MS0 run on Na2PdH6 (space group #225), uniaxial strain ∥ [001]: +2% finished: volume = 10.6 Å³/atom
HISS run on Rb2PBr5 (space group #107) finished: volume = 35.9 Å³/atom
r2SCAN run on MgYLu2O (space group #123) finished: volume = 21.3 Å³/atom
r2SCAN run on Cu2CdGeS2Se2 (space group #42) finished: volume = 21.4 Å³/atom
HISS run on ordered GaSb0.75P0.25 (space group #215), uniaxial strain ∥ [111]: -1.5% finished: volume = 25.8 Å³/atom
rVV10 run on CdPSeO2 (space group C2/m) finished: volume = 18.9 Å³/atom
PBEsol run on Pd7Li (space group #225) finished: volume = 14.2 Å³/atom
PBEsol run on MgYAu2 (space group #225) finished: volume = 19.9 Å³/atom
HSE06+D3(BJ) run on HfTe2 (space group #166) finished: volume = 29.2 Å³/atom
PBEsol run on Pd5Sn (space group #12), (010) in-plane biaxial strain of -3% finished: volume = 15.0 Å³/atom
rSCAN run on Rh5Pt (space group #123) finished: volume = 14.0 Å³/atom
r²SCAN+D3(BJ)-ATM run on NaBiZr2O6 (space group #146) finished: volume = 13.5 Å³/atom
r2SCAN run on VPd2Pt (space group P4/mmm) finished: volume = 14.6 Å³/atom
PBEsol run on SrAuSi (space group P63/mmc) finished: volume = 24.0 Å³/atom
HSE06 run on Ti2TaNbC4 (space group Pmmm) finished: volume = 10.5 Å³/atom
HSEsol run on ordered Al0.5In0.5P0.25As0.25Sb0.5 (space group #42), uniaxial strain ∥ [100]: +2% finished: volume = 27.5 Å³/atom